First-principles data

| compound | symmetry | case | measured | functional | result |
|---|---|---|---|---|---|
| ZnCuRh₄O₈ | No. 216 | biaxial ε∥ = -3.6%, (111) plane | - | PBE+U | calculated band gap 0.00 eV |
| FeNiCdPb | P4mm | - | - | LDA | calculated band gap 0.00 eV |
| fluorite ZrO₂ | - | P = 4 GPa | ZrO2 (cubic, Fm-3m) at ambient pressure: density = 5.9 g/cm³ (stabilised with CaO); ZrO2 (fluorite, Fm-3m) at ambient pressure: a = 5.07 Å | PBEsol | lattice constant a 5.028 Å; density 6.439 g/cm³; mean distance to the nearest neighbour 2.177 Å; shortest distance from Zr to its first shell of neighbours 2.177 Å; longest distance from Zr to its first shell of neighbours 2.177 Å; change in volume -1.506 % |
| ZrOS | P-4m2 | - | - | PBEsol | mean electron mass 1.13 electron masses |